Computed values

When an O atom (bonded to 2 In, 1 Ga and 1 Zn at 1.84 to 2.35 Å) in amorphous InGaZnO₄ (quenched sample no. 7, free of defects) is calculated with r2SCAN with semicore states (remark: such values missed their lab check; a learned potential made the glass), the oxygen-17 quadrupolar coupling C_Q is -2.62 MHz.